Q: What does LAK + Boltzmann transport with a constant mean free path give for tetragonal Cu2 Se2 Tl1 (I4/mmm) (r2SCAN structure) (remark: the same calculation in r2SCAN missed its lab check; so anisotropic that a polycrystal's value can lie far from the mean)?
A: The apparent charge-carrier density from the modulus of the mean Hall constant at 295 K is 2.42 ×10²² cm⁻³ and the Hall mobility μH at 295 K per nanometer of mean free path is 1.11 cm²/Vs.

Q: What does r2SCAN with spin–orbit coupling + Boltzmann transport with a constant mean free path give for LuPd2Si2 (I4/mmm) (r2SCAN structure) (remark: the same calculation in r2SCAN missed its lab check)?
A: The apparent charge-carrier density from the modulus of the mean Hall constant at 295 K is 10.4 ×10²² cm⁻³ and the Hall mobility μH at 295 K per nanometer of mean free path is 0.543 cm²/Vs.

Q: What does r2SCAN + Boltzmann transport with a constant mean free path give for NaSnS2 (R-3m) (r2SCAN structure) (remark: this method missed its lab check; the lattice has imaginary phonons at 295 K in one or more functionals; so anisotropic that a polycrystal's value can lie far from the mean)?
A: The apparent charge-carrier density from the modulus of the mean Hall constant at 295 K is 6.32 ×10²² cm⁻³ and the Hall mobility μH at 295 K per nanometer of mean free path is 0.479 cm²/Vs.

Task: estimate the r2SCAN with spin–orbit coupling + Boltzmann transport with a constant mean free path result for α-AuSe (r2SCAN structure, axes b < c < a) (remark: the same calculation in r2SCAN missed its lab check; without dispersion, so weakly bound layers or chains may lie too far apart; so anisotropic that a polycrystal's value can lie far from the mean; numerically unsure, as it hardly conducts in one direction).
Answer: apparent charge-carrier density from the modulus of the mean Hall constant at 295 K 0.475 ×10²² cm⁻³